When Al/Ru-terminated RuAl(110) with Si in a subsurface interstitial position (most stable subsurface site at depths of 2.15 to 4.3 Å, 1.3 Si per nm²) is calculated with RPBE on rescaled rev-vdW-DF2 geometries (remark: the same calculation in rev-vdW-DF2 missed its lab check on pure metals; metastable, as a structure with a displaced host atom lies over 1 eV lower), the absorption energy (Si taken from solid Si, negative if exothermic) is 3.55 eV and the ΔE vs. Si(ads) is 4.60 eV.
When Si/Ti-terminated TiSi(210) with S in a subsurface interstitial position (axes b < c < a, 1.0 S atoms/nm², most stable site 2.15 to 4.3 Å deep) is calculated with r2SCAN+rVV10 on rescaled rev-vdW-DF2 geometries (remark: the same calculation in rev-vdW-DF2 missed its lab check on pure metals; metastable, as a structure with a displaced host atom lies over 1 eV lower), the E_abs (S reference: H2S(g) − H2(g), exothermic if < 0) is 2.43 eV and the ΔE vs. S(ads) is 4.47 eV.
We ran RPBE on rescaled rev-vdW-DF2 geometries on Si-terminated IrSi(011) with subsurface interstitial P (b < a < c setting, P coverage 1.3 nm⁻², lowest-energy site ≤ 2.15 Å deep) (remark: the same calculation in rev-vdW-DF2 missed its lab check on pure metals; a host atom moved far off its site; metastable, as a structure with a displaced host atom lies over 1 eV lower) and found that its E_abs = E(host + P) − E(host) − [E(PH3, gas) − 3/2 E(H2, gas)] is 1.64 eV and its ΔE vs. P(ads) is 2.11 eV.
When F at a subsurface interstitial site of Cu(100) (most stable subsurface site at depths of 2.15 to 4.3 Å, 1.7 F per nm²) is calculated with RPBE on rescaled rev-vdW-DF2 geometries (remark: the same calculation in rev-vdW-DF2 missed its lab check on pure metals), the reaction energy for HF(g) → F(absorbed) + ½ H2(g) (negative if exothermic) is 2.89 eV.
When subsurface interstitial S under the stepped Ru(10-15) surface (1.0 S atoms/nm², most stable site up to 2.15 Å deep) is calculated with BEEF-vdW on rescaled rev-vdW-DF2 geometries (remark: the same calculation in rev-vdW-DF2 missed its lab check on pure metals; a host atom moved far off its site; metastable, as a structure with a displaced host atom lies lower), the E_abs (S reference: H2S(g) − H2(g), exothermic if < 0) is 1.34 eV and the ΔE vs. S(ads) is 3.92 eV.